Calculated properties

α-cristobalite SiO2(101) with 4.9 single silanols per nm², band of the Si-O stretch of OH bonded to Si (mixed with the bend of OH bonded to Hf and Si; motion of the slab's own bonds; 2 modes per cell) at the reacting site after the step Hf-O-H* + Zr(NMe2)4 → Hf-O-Zr(NMe2)3* + HNMe2 (earlier: HfCl4 binds at O-H and loses Cl as HCl, then H2O replaces the grafted group's Cl with OH, releasing HCl (three times)), 1.6 nm² cell
functional: r2SCAN+rVV10
remark: the product may have lower forms
avg. bond length (stretching bonds): 1.602 Å
bond-projected interatomic force constant in Cartesian coordinates: 29.4 eV/Å²
share of the assigned vibration in the band: 45 %

interface-adjacent O vacancy for o-HfO2(100) on a-SiO2, 2.1 Å deep in the a-SiO2 layer measured from interface 2, bonded to 2 Si
functional: HSE
remark: one site in one model; not converged with the cell's size; this method missed its lab check
(+2/0) charge transition level above the VBM of orthorhombic HfO2: 1.50 eV
(+2/0) charge transition level relative to the o-HfO2 CBM, measured downward: 4.53 eV
defect level (+2/0) above E_V of a-SiO2: 1.95 eV
trap level (+2/0) below E_C of a-SiO2: 5.52 eV

gallium zinc oxide (amorphous, 1 Ga per 1 Zn), Zn atom (bonded to 4 O; 3.90 Å from the defect) at an O vacancy (charge +2; the missing O was bonded to 2 Ga and 1 Zn; nearest metals Ga at 2.0 Å, Ga at 2.1 Å, Zn at 2.1 Å, Ga at 2.2 Å and Ga at 3.2 Å)
functional: r²SCAN
remark: such values missed their lab check; a learned potential made the glass; includes a lasting rearrangement of the glass
⁶⁷Zn quadrupolar coupling constant C_Q: 14.7 MHz
quadrupolar asymmetry: 0.26

aqueous-phase HF attack cleaving the Ti–N linkage of the TiF3-NHTi(OH)3 cluster representing an oxidized titanium nitride surface, with 3 extra explicit water molecules and 1 M etchant, route where the new group first attaches to the metal
functional: ωB97M-V/SMD//B3LYP-D4
remark: this method missed its lab check; the change with temperature is unreliable; the metal has fewer neighbors than in many solids, so may react far more easily than its film; the metal may hold too few waters; ωB97M-V's barriers on metals are below measured ones; forms with a further bridge, which can be much lower, were left out
ΔG‡ at 80 °C (maximum rise in G from the reactants or any prior minimum): 34.2 kJ mol⁻¹
base-10 logarithm of the per-bond Eyring rate in s⁻¹ at 80 °C and an etchant concentration of 1 mol L⁻¹: 7.8

gallium zinc oxide (amorphous, 5 Ga per 1 Zn), Ga atom (bonded to 5 O; 3.47 Å from the defect) at an O vacancy with one H 2.9 Å away (charge -1; as H on metal; the missing O was bonded to 3 Ga; the metals nearest to the vacant site are Ga at 1.5 Å, Ga at 1.6 Å, Ga at 2.1 Å, Ga at 3.1 Å and Ga at 3.5 Å)
functional: HSE06 on r2SCAN geometries
remark: such values missed their lab check; a learned potential made the glass; metals trap two of the electrons
⁷¹Ga QCC (C_Q): 22.0 MHz

gas-phase ligand exchange Ti(CH3)2Cp2 + AlCl3 → Ti(CH3)Cp2Cl + Al(CH3)Cl2
functional: PBE0-D3(BJ)//ωB97X-D3(BJ)
remark: not checked against measurements
heat of reaction ΔH at 298 K: -52.6 kJ mol⁻¹

an O vacancy near the interface of amorphous SiO2 on monolayer MoS2, 3.5 Å into the amorphous SiO2 from interface 2, at a site bonded to 2 Si, Fermi level at the VBM of monolayer MoS2, against O2 molecules
functional: HSE06+D3(BJ)
remark: one site in one model; includes a wider rearrangement of the stack; not converged with the cell's size; not checked against measurements
E^f (q = +2): 5.23 eV
E^f (q = +1): 5.93 eV

a-InGaZnO (In:Ga:Zn = 2:3:1), O atom (bonded to 3 Ga; 2.75 Å from the defect) at interstitial H (charge -1; as H on metal; nearest metals Ga at 1.5 Å, Ga at 2.4 Å, Ga at 2.8 Å, Ga at 3.1 Å and Ga at 3.3 Å)
functional: r²SCAN
remark: such values missed their lab check; a learned potential made the glass; usually not the lowest form at this charge; includes a lasting rearrangement of the glass
C_Q(¹⁷O): 4.50 MHz
quadrupolar asymmetry: 0.79

AlN (aluminum nitride), beryllium on the aluminum site paired with zirconium on the aluminum site (BeAl–ZrAl), most stable configuration of each charge state
functional: r²SCAN
remark: its two charges lie on unlike sites or axes; one charge would lose its carrier to a band; not checked against measurements
E(0/+) - E_VBM: -0.02 eV
pressure coefficient of ε(+1/0) − E_V: -19 meV/GPa
d[E_C − ε(+1/0)]/dP: 61 meV/GPa

hydrogen-terminated germanium (111) with one Ge-H bond per top-layer atom, etch step (*Ge)2GeF2 + H2O(g) → (*Ge)GeF2(OH) + *GeH (H2O breaking the Ge-Ge back bond; once the site has reacted with 1 HF), 1.25 nm² slab model
functional: r2SCAN+rVV10
remark: not checked against measurements
adsorption energy E_ads before reaction (negative = exothermic): -0.36 eV
reaction energy from separated reactants to product: 0.17 eV

clean W(110), W atom (in C4O4W; bonded to 4 C, and to 2 W of the surface) of the adsorbed product of the step W(CO)5* → W(CO)4* + CO* (earlier: W(CO)6 dissociates at its bond to CO), θ = 0.88 nm⁻²
functional: r2SCAN ΔSCF on r2SCAN+rVV10 geometries
remark: its lab check passed, but had no case like this; the product may have lower forms; less sure for a transition metal in a compound
W 4f7/2 core-level binding energy (CLBE, Fermi-level reference, aligned to one measured peak): 31.17 eV
ΔBE(W 4f7/2) vs. the substrate peak: -0.22 eV
W 4f7/2 initial-state shift vs. the substrate line: -0.15 eV
final-state component of the W 4f7/2 CLS (referenced to the substrate line): -0.07 eV

W on Hf's site near the interface of amorphous HfO2 on monolayer WSe2, 5.9 Å into the amorphous HfO2 from interface 1, at a site bonded to 7 O
functional: HISS
remark: one site in one model; the same calculation in HSE06 missed its lab check
Fermi level at the +2/+1 charge-state crossover, relative to the monolayer WSe2 VBM: 0.04 eV
Fermi level at the +1/0 charge-state crossover, relative to the monolayer WSe2 VBM: 0.45 eV

lanthanum-doped antipolar orthorhombic Pbca HfO2 with 12.5% of cation sites taken by La, 3.12% of O sites vacant for charge compensation and dopants filling consecutive adjacent cation planes normal to the polar-phase b axis, Hf28La4O62 supercell, cell shape and volume relaxed to zero stress
functional: r2SCAN+rVV10
average Bader charge of La: 2.13 e
average Bader charge of Hf: 2.72 e
average Bader charge of O: -1.36 e

α-aluminum oxide [R-3c, no. 167], germanium on the aluminum site paired with an oxygen vacancy (GeAl–VO), spin magnetic moments of 0 and 1 μB in charge states -1 and -2, respectively
functional: HISS
remark: this method missed its lab check
E(2-/-) - E_VBM: 7.10 eV
E_CBM - E(2-/-): 2.35 eV

TiB2 [P6/mmm], Hf on Ti's site, rich limits set by the pure elements or spontaneous vacancies, ignoring other compounds
functional: PBEsol on r2SCAN geometries
remark: not checked against measurements; may not be converged with the cell's size
defect formation energy of dissolved Hf, Ti-rich chemical potentials, bulk Hf reference: 0.50 eV
defect formation energy of dissolved Hf, B-rich chemical potentials, bulk Hf reference: -2.88 eV

SiH2I* on PF3-precovered Ni-terminated δ-Ni2Si(100) (cell axes ordered b < a < c, 2.9 PF3 per nm²), lateral cell area: 1.05 nm²
functional: RPBE//rev-vdW-DF2
remark: the same calculation in rev-vdW-DF2 missed its lab check on clean surfaces; the layer rearranges into a higher form than its reference, and a lower one may exist
E_form (ref. SiH4(g), HI(g), H2(g)): -1.41 eV

reaction Sn(OH)3-OSn(OH)2CH3 + HCl (aqueous Sn–O cleavage, tin-oxo resist cluster model), 3 extra explicit H2O, [preassociated etchant] = 1 M, via initial coordination of the entering group to the metal
functional: LC-ωPBE-D3(BJ)/SMD//B3LYP-D4
remark: this method missed its lab check; includes the metal's uptake of water; the metal may hold too few waters; forms with a further bridge, which can be much lower, were left out
Gibbs free energy of the reactant complex relative to the separated reactants at 25 °C: -67.9 kJ mol⁻¹
relative Gibbs energy of TS1 (Sn-Cl formation, 25 °C, separated reactants taken as zero): -33.7 kJ mol⁻¹

indium zinc oxide (amorphous, 5 In per 1 Zn), O atom (bonded to 3 In and 1 Zn at 2.10 to 2.12 Å), no defects, quench #5
functional: r²SCAN
remark: such values missed their lab check; a learned potential made the glass
C_Q(¹⁷O): -1.93 MHz
quadrupolar asymmetry: 0.44

GaP (F-43m) with Zn on 6.25% of the Ga sites (1.5×10²¹ cm⁻³), periodic array of neutral dopants, at the undoped r2SCAN lattice, no spin-orbit coupling
functional: r²SCAN
remark: not checked against measurements
E_c(L) − E_CBM in the undoped host: 0.186 eV
L-valley energy relative to the conduction band edge (doped minus undoped): -0.018 eV
height of the zone-center valley above the bottom of the conduction band in the pure host: 0.485 eV
change with doping in the energy of the zone-centre valley relative to the conduction band edge: -0.010 eV

ferroelectric orthorhombic hafnia, fluorine on the oxygen site paired with titanium on the hafnium site (FO–TiHf), charge -1, spin 1, on the O site with 3 Hf at a mean 2.10 Å, about C1 symmetry, nucleus: Ti with 6 O at 2.16 to 2.39 Å and 1 F at 2.20 Å, part of the defect and with the most spin
functional: r2SCAN on HSE06 geometries
remark: transition-metal guests' couplings missed their lab check; the electron may be partly the host's own; the orbital term is left out, and may be large; in a test radical the isotropic part was over 25% off the all-electron value
axial component of the ⁴⁷Ti hyperfine tensor, (A∥ − a_iso)/2: -2.19 MHz

H interstitial near the polar-face interfaces of SiO2 on 4H-SiC, model 3, 0.1 Å into the amorphous SiO2 from interface 2, the C face, (000-1), of 4H-SiC against SiO2, bonded to 1 C at charge +1, bonded to 1 Si at charge -1
functional: r²SCAN
remark: one site in one model; a metastable level in HSE06; the same calculation in HSE06 missed its lab check
E_t − E_v (+1/0), 4H-SiC: 2.58 eV

a-InGaZnO (In:Ga:Zn = 3:1:1), In atom (bonded to 6 O; 3.85 Å from the defect) at an O vacancy (charge 0; the missing O was bonded to 2 In and 2 Zn; nearest metals Zn at 1.4 Å, Zn at 1.5 Å, In at 2.4 Å, In at 2.6 Å and Zn at 3.6 Å)
functional: HSE06 on r2SCAN geometries
remark: such values missed their lab check, which had only other elements; a learned potential made the glass
C_Q (e²qQ/h) of ¹¹⁵In: 154 MHz

OH-terminated β-Ga2O3(010) with 5.8 terminal OH/nm² plus 5.8 bridging OH/nm², reaction O-H* + Sn(iPr)(NMe2)3 → O-Sn(iPr)(NMe2)2* + HNMe2 (first ligand exchange), lateral cell area of 1.37 nm²
functional: HSE06-D3(BJ)//r2SCAN+rVV10
remark: r2SCAN+rVV10 missed its lab check on barriers; a lower path may exist
surface reaction barrier from the adsorbed reactant, E_act: 0.21 eV
apparent activation energy (TS relative to the separated reactants): -1.15 eV
E_b,rev referenced to the adsorbed products: 0.47 eV
maximum uphill energy along the full pathway through desorption, from any state to any later one: 0.23 eV

[Mg(C6H5O7)(OH)(H2O)2]²⁻ dianion in the aqueous phase, octahedral, singlet, ligand bound by 1 alcohol OH and 2 carboxyl O, protonated at coordinated alcohol O; ligand, in any protonation state: citrate
functional: ωB97M-V/SMD//B3LYP-D4 with no outer waters
smallest Wiberg bond index for carboxy O atoms bound to Mg: 0.09
largest Wiberg bond index between Mg and a carboxyl O of the ligand: 0.10
Wiberg bond order from Mg to the ligand's alcohol OH: 0.08
Wiberg bond order of the Mg–hydroxide bond: 0.14
Wiberg bond index for Mg–O(aqua): 0.08

a-InGaZnO (In:Ga:Zn = 1:3:2), Ga atom (with a share of the trapped electrons; neighbours O at 1.90, 1.91 and 1.96 Å; nearest metal Zn at 2.43 Å; 1.75 Å from the defect) at an O vacancy with one H 3.9 Å away (charge -1; as H on metal; the missing O was bonded to 2 Ga and 1 Zn; the metals nearest to the vacant site are Zn at 1.2 Å, Ga at 1.8 Å, Ga at 2.2 Å, Zn at 3.1 Å and Zn at 3.6 Å)
functional: r2SCAN ΔSCF
remark: not checked against measurements; a learned potential made the glass; metals trap two of the electrons, and in HSE06 such forms are almost never as stable as charge +1; includes a lasting rearrangement of the glass; without the cell's charged background, about 0.2 eV higher per unit of positive charge
Ga 2p core-level shift (CLS) from the mean Ga binding energy in the pristine film: -0.45 eV

W(CH3)6 adsorbed on Si-terminated tetragonal WSi2(112) precovered with 18.5 W per nm², 1.24 nm² cell
functional: r2SCAN+rVV10//rev-vdW-DF2
remark: the same calculation in rev-vdW-DF2 missed its lab check on clean surfaces; an adsorbed state may be short-lived; it may split as it lands; the layer is metastable; it binds differently on the clean surface
adsorption energy penalty vs. the clean surface (positive = weaker binding): -4.30 eV

orthorhombic NiSi (nickel monosilicide) [Pnma, no. 62], P trapped at a vacancy of Si
functional: r2SCAN+rVV10 on rescaled r2SCAN geometries
remark: not checked against measurements; the lowest interstitial has a host atom off its site, which may take a high barrier to reach; in the undisturbed crystal it would dissolve less, bind to vacancies much more strongly and perhaps move faster
log10 of the vacancy concentration per host atom required to trap 50% of the P at 100 °C: -59.9
log10 of the vacancy concentration per host atom required to trap 50% of the P at 400 °C: -33.2
log10 of the vacancy concentration per host atom required to trap 50% of the P at 800 °C: -20.8

reaction intermediate of Pt(CH2CHCH2)2 + GeH4 → PtH(CH2CHCH2) + GeH3CH2CHCH2 (ligand exchange, gas phase), 2S+1 = 1, sole reacting bonds present: Pt–C (reactant side), Pt–H (product side)
functional: PW6B95-D3(BJ)//ωB97X-D3(BJ)
remark: not checked against measurements
H_rel (298 K, separated reactants as zero): -3.2 kJ mol⁻¹

β-silicon nitride, carbon on the nitrogen site paired with magnesium on the silicon site (CN–MgSi), most stable configuration of each charge state
functional: r²SCAN
remark: the supercell may bias an open shell's anisotropy; not checked against measurements
strain derivative of the formation energy in charge state 0 under tensile biaxial strain in the (001) plane: -372 meV/%
rate of change of the formation energy with uniaxial-stress tensile strain along [100], q = 0, lowest value over orientations: -152 meV/%
highest slope of formation energy vs. tensile strain among defect orientations, uniaxial stress along [100], charge 0: -43 meV/%

tetragonal TiAl (titanium aluminide) [P4/mmm, no. 123], free-standing 1.71 nm diameter [110] nanowire, Miller indices of the 4-atom cell, 40 atoms per periodic unit, composition Al20Ti20
functional: RPBE on rescaled r2SCAN geometries
highest atom-resolved magnetic moment: 1.02 μB
lowest signed atom-resolved magnetic moment (positive along the largest moment): -0.14 μB
sum of local magnetic moments per 40-atom cell: 6.72 μB

indium zinc oxide (amorphous, 1 In per 3 Zn), In atom (neighbours O at 2.08, 2.10, 2.17 and 2.27 Å; H at 1.81 Å; nearest metal Zn at 3.22 Å; 1.81 Å from the defect) at an O vacancy holding two H (charge +2; as one H on metal and a hydroxyl; the missing O was bonded to 1 In and 3 Zn; nearest metals In at 1.9 Å, Zn at 2.2 Å, Zn at 2.2 Å, Zn at 2.3 Å and In at 3.3 Å)
functional: r²SCAN
remark: such values missed their lab check, which had only other elements; a learned potential made the glass
C_Q (e²qQ/h) of ¹¹⁵In: -258 MHz
quadrupolar asymmetry: 0.12

diffusion of the pair of substitutional Cl and a vacancy on Si sites along the Σ5 (310)[001] symmetric tilt grain boundary in fluorite NiSi2
functional: r²SCAN
remark: not checked against measurements
E_segr vs the same defect in bulk NiSi2 (<0 = bound): -0.77 eV